At the ωB97X-D3(BJ) level, the gas-phase conversion of Si(OCH3)(OH)3 to Si(OH)4 via protonolysis by H2O with release of CH3OH shows an activation entropy at 298 K and 1 bar (from separated reactants, singlet path) of -177.2 J/(mol K) and a zero-point contribution to the activation enthalpy (from separated reactants, singlet path) of 7.9 kJ/mol. According to RPBE//rev-vdW-DF2, Hf(NH2)Br3(ads) → Hf(NH)Br3(ads) + H(ads) on HfN(100) with mixed Hf/N termination has an activation barrier from the adsorbed reactant of 1.43 eV. According to DD-PBE0 on HSE06 geometries, the complex formed by a sulfur-on-carbon substitution and a sulfur-on-carbon substitution in 4H-SiC [P63mc, No. 186] (4H polytype, charge +1, spin 1/2, on the hexagonal site of C and the quasi-cubic site of C, about Cs symmetry, nucleus: Si with 4 C at 1.88 to 1.89 Å, 2.71 Å from the atom with the most spin) (remark: the isotropic part lacks core polarization) has an isotropic ²⁹Si hyperfine coupling a of 5.94 MHz and an axial ²⁹Si hyperfine coupling b (A∥ = a + 2b) of -1.64 MHz. According to ωB97X-D3(BJ), gaseous Pt(NH2NH)(CH3)(CO)2 has a dipole moment of 1.12 D. According to r²SCAN, cleavage through a sheet of C on Si sites in the (111) plane of CoSi2 [Fm-3m] (fluorite-type structure, 2.05 C per nm² or 1 per 4 primitive cells of the plane, neutral cell, cut between atomic planes 1.53 Å apart, with Si outermost on both sides, with C in the crystal before cleaving) (remark: r2SCAN probably overstates the clean faces' magnetism) has a Bader charge of C of -1.05 e, a shortest C-Co distance of 1.96 Å and an expansion normal to the sheet of -0.14 Å. According to GGA-PBEsol, Hf0.5Zr0.5O2 (polar orthorhombic, No. 29) doped with La on 3.12% of cation sites and H on 1.56% of anion sites (stress-free, one quasi-random Zr16Hf15LaO63H cell, uniform polarization reversal with oxygen crossing the cation planes, through Pbcm) (remark: the same calculation in r2SCAN+rVV10 missed its lab check; real films switch at far lower fields) has an intrinsic coercive field from the path's steepest slope (forward) of 16.5 MV/cm and an intrinsic coercive field from the path's steepest slope (backward) of 16.4 MV/cm. According to optB88-vdW on rev-vdW-DF2 geometries, an ordered monolayer of the alkene C6H12 (C-H* + R-CH=CH2 → C-CH2CH2R*, R = butyl) on diamond(111) surface whose top C atoms each carry one H (4.56 molecules per nm², 1 per cell) (remark: this kind of calculation missed its lab check; such changes were mostly too negative) has a change in work function on coating (the step in the vacuum level, with no band bending) of -0.41 eV. At the G0W0@ωB97X-D3(BJ)//ωB97X-D3(BJ) level, gaseous GaCl3(NHMe2) (name: trichloro(dimethylamine)gallium) (remark: not checked against measurements) shows a binding energy of occupied level 8 (counted from the highest, with levels of like energy grouped) of 15.3 eV, a binding energy of occupied level 9 (counted from the highest, with levels of like energy grouped) of 15.5 eV, a binding energy of occupied level 10 (counted from the highest, with levels of like energy grouped) of 16.8 eV, a binding energy of occupied level 11 (counted from the highest, with levels of like energy grouped) of 17.7 eV, a binding energy of occupied level 12 (counted from the highest, with levels of like energy grouped) of 18.7 eV and a binding energy of occupied level 13 (counted from the highest, with levels of like energy grouped) of 22.8 eV. At the HSE06 level, Co(i) migration in cubic Y2O3 [Ia-3, No. 206] (path: the lowest for long-range travel, charge +1) (remark: the supercell may bias an open shell's anisotropy; not checked against measurements) shows a lowest principal value of the saddle's elastic dipole less the ground state's orientation average (positive if it expands the crystal) of -4.3 eV, a middle principal value of the saddle's elastic dipole less the ground state's orientation average (positive if it expands the crystal) of 5.7 eV and a highest principal value of the saddle's elastic dipole less the ground state's orientation average (positive if it expands the crystal) of 7.2 eV. At the r2SCAN+rVV10 level, manganese cluster (n = 3) on a monolayer MoTe2 support (lowest heaped or upright form) (remark: an atom lies within the surface) shows a shortest Mn-Mn distance within the cluster of 2.10 Å, a shortest distance to a surface Te atom of 2.40 Å, a net Bader charge on the cluster of 1.02 e, a net Hirshfeld spin moment on the cluster of 3.7 μB and an adhesion energy against the free cluster frozen in this shape (positive if bound) of 2.88 eV. At the r2SCAN+rVV10 level, an adsorbed In 4-mer on O-modified W(110) (2×1 adlayer, θ = 1/2, threefold-coordinated sites) (unreacted with the surface) (remark: this method missed its lab check; the heaped form may be barely stable, or a saddle) shows an energy of the heaped or upright form less the flat-lying form of 0.62 eV. At the r2SCAN+rVV10 level, the removal of one surface atom as SH(g) on monolayer MoS2, after adsorbing 2.9 H per nm² (1.40 nm² cell) (remark: not checked against measurements; a rebuilt layer, which a real surface needn't reach; an upper bound) shows a removal energy (at the easiest site found, with any ligands taken from the surface) of 0.75 eV. At the harmonic transition-state theory on rev-vdW-DF2 level, the reaction Ru(C6H6)(chd)* → Ru(chd)* + C6H6* on Ru(10-15) precovered with 1.2 chd per nm² (1.69 nm² cell, chd: 1,3-cyclohexadiene) (remark: this method missed its lab check on clean surfaces' barriers; an adsorbate's ring lies on the surface, and has nearly left its metal; DFT didn't follow the whole path; may be too fast, as any rise to the separated fragments isn't counted) shows a log10 of the forward rate constant in s⁻¹ (200 °C) of 10.4, a log10 of the forward rate constant in s⁻¹ (300 °C) of 10.8 and a log10 of the forward rate constant in s⁻¹ (400 °C) of 11.1. At the harmonic transition-state theory on RPBE//rev-vdW-DF2 level, the reaction CH3OH* → CH3O* + H* on Ir(111) precovered with 7.8 CO per nm² (1.03 nm² cell) (remark: the layer rearranges into a higher form than its reference, and a lower one may exist) shows a log10 of the backward rate constant in s⁻¹ (300 °C, per site at unit coverages) of 8.7 and a log10 of the reaction probability per collision from the gas (300 °C, if the layer doesn't block it) of -16.8. At the optB88-vdW//rev-vdW-DF2 level, adsorbed SiHI2 on the Ni-terminated δ-phase Ni2Si(100) slab (lattice parameters b < a < c) with a preadsorbed PF3 coverage of 2.9 nm⁻² (1.05 nm² cell) (remark: the same calculation in rev-vdW-DF2 missed its lab check on clean surfaces; the layer rearranges into a higher form than its reference, and a lower one may exist) shows a formation energy (against HI(g), SiH4(g) and H2(g)) of -3.56 eV. According to r²SCAN, Sc migration by the interstitial mechanism in Ta5N6 [P63/mcm] has a Bader charge of Sc (in the lowest state) of 1.80 e, a magnetic moment of Sc (in the lowest state) of 0 μB, a relaxation volume (in the lowest state) of 7.4 Å³ and a shortest Sc-N distance (in the lowest state) of 2.18 Å.